At the DFT (r2SCAN) level, an O atom (bonded to 2 In and 1 Ga at 1.86 to 2.16 Å) in amorphous InGaO_x (In/Ga = 1/1) (defect-free, quenched sample 8) (remark: such values missed their lab check; a learned potential made the glass) shows a ¹⁷O quadrupolar coupling constant C_Q of 4.54 MHz and an EFG asymmetry parameter η of 0.47. According to DFT (r2SCAN), V_O near the interface of an amorphous Al2O3 layer on bixbyite In2O3(001) (5.1 Å into the amorphous Al2O3 from interface 2, at a site bonded to 3 Al, Fermi level at the VBM of bixbyite In2O3, against O2 molecules) (remark: one site in one model; not checked against measurements) has a formation energy, charge state +1 of 4.08 eV and a formation energy, charge state 0 of 7.06 eV.